First-principles data

Crystal & Theory & Remark & Result \\
\hline
Mo/Rh(111) (single adatom, 1.5% biaxial compression) & DFT-PBEsol & not checked against measurements & hopping diffusion barrier E_hop along the lowest-barrier direction 0.415 eV \\
a single O adatom on bare GaN(10-10) & DFT-PBEsol & the same calculation in r2SCAN+rVV10 missed its lab check on barriers; the program warned about an electronic state & hopping diffusion barrier E_hop along the lowest-barrier direction 1.221 eV \\
Mo self-adatom on Mo(110) with 25 at.% Ru in the outermost layer & r2SCAN+rVV10 & not checked against measurements; the added element's arrangement is assumed & hopping diffusion barrier E_hop along the lowest-barrier direction 0.918 eV \\
a single Mo adatom on Ru(0001) with Au in a quarter of its top layer & r2SCAN+rVV10 & not checked against measurements; the slab's magnetism may be an artefact; the added element's arrangement is assumed & hopping diffusion barrier E_hop along the lowest-barrier direction 1.796 eV; E_exch, barrier for swapping with a top-layer atom 2.154 eV \\